| Compound | Symmetry | Theory | Result |
|---|---|---|---|
| Pd6NiCo2 | C2/m | r²SCAN | mean atomic volume 13.8 A^3/atom |
| CaMgPt2Al2 | P-3m1 | r²SCAN | L* (CIELAB colour) 84; CIELAB red-green coordinate a* -11; b* value 25; CIE 1976 a,b chroma 27 |
| Sc3O2S2 | C2/m | r²SCAN | reflectivity (450 nm) 12 %; reflectivity (550 nm) 8 %; reflectivity (633 nm) 10 %; reflectivity (650 nm) 11 % |
| C15H14F2N2Si | P-1 | r2SCAN+rVV10 | mean Bader charge on nitrogen atoms -0.58 e; mean Bader charge on hydrogen atoms 0.06 e; mean Bader charge on silicon atoms 3.12 e; mean Bader charge on carbon atoms -0.07 e; mean Bader charge on fluorine atoms -0.88 e |
| V4Ba2Te3O18 | C2/c | r²SCAN | energy separation ΔE to the next valence band 0.00 eV |
| Y2Cl3 | C2/m | r2SCAN+rVV10 | elastic tensor component C44 18.3 GPa; elastic tensor component C55 21.6 GPa; elastic tensor component C66 26.8 GPa; elastic tensor component C15 6.0 GPa; elastic tensor component C25 4.3 GPa; elastic tensor component C35 12.2 GPa |
| C11H13N5 | C2/c | r2SCAN+rVV10 | C 2p orbital occupancy per atom 2.7; normalized first moment of the occupied C 2p projected density of states about the VBM -5.71 eV; H 1s orbital occupancy per atom 0.7; normalized first moment of the occupied H 1s projected density of states about the VBM -6.33 eV; N 2p orbital occupancy per atom 3.7; normalized first moment of the occupied N 2p projected density of states about the VBM -4.26 eV |
| AgMnP2O8 | C2/m | r2SCAN+U | O 2p orbital occupancy per atom 5.0; normalized first moment of the occupied O 2p projected density of states about the VBM -3.46 eV |
| Ni4SrSb12 | Im-3 | r²SCAN | elastic tensor component C11 137 GPa; elastic tensor component C12 47.5 GPa; elastic tensor component C44 24.6 GPa |
| Zn8Ca3Sr | P3m1 | r²SCAN | optical absorption per unit volume of a small spherical particle in water between 400 and 700 nm 20 μm²/μm³; optical absorption per unit volume of a small spherical particle in water between 700 and 1350 nm 4.1 μm²/μm³ |
| NaLiPu2Br8 | P2/m | r2SCAN+rVV10 shifted to the HSE06 gap | direct-transition absorption onset at α = 1 × 10⁴ cm⁻¹ 3.92 eV; calculated energy difference ΔE (absorption onset minus band gap) 0.48 eV; direct-transition absorption onset at α = 10 × 10⁴ cm⁻¹ 5.37 eV; direct-transition absorption coefficient α(589 nm) 0.00 per μm; photovoltaic efficiency limit of a 0.5 μm film from direct optical transitions 0.3 % |
| Sc2MgBr6 | C2/m | r2SCAN+rVV10 | electron effective mass parallel to the layers 1.9 m_0; conduction-band density-of-states effective mass 8.4 m_0; effective density of states in the conduction band at 300 K 6.1e+20 per cm³; CB1–CB2 separation within the CBM spin channel 0.10 eV; valence-band hole effective mass 3.1 m_0; in-plane effective mass of holes 3.6 m_0 |